DFT results

SbTeSe (C2/m) by r2SCAN+rVV10 => bulk modulus B_0 26 GPa
Cd2HgMgSe4 (I-42m), temperature: 300 by PBEsol => lattice thermal conductivity along the most conductive direction at 300 K from the Boltzmann transport equation with PBEsol 1.87 W/(m K), average lattice thermal conductivity of the isotopically pure crystal at 300 K (BTE, PBEsol) 1.85 W/(m K), PBEsol-BTE ratio of four-phonon to total scattering for heat-transporting modes at T = 300 K 33.6 %, phonon mean free path at 50% cumulative lattice thermal conductivity at 300 K (BTE, PBEsol) 97.8 nm, phonon thermal conductivity in the a direction at 300 K from the BTE with PBEsol force constants 1.87 W/(m K), lattice thermal conductivity along the b axis at 300 K from the Boltzmann transport equation with PBEsol 1.87 W/(m K)